DFT results

## Ta3Sn in Pm-3n, Ni substituting for Sn, 1 in 8
r2SCAN results
density of electronic states g(E) within roughly 0.4 eV on either side of the Fermi level: 0.995 states/eV per atom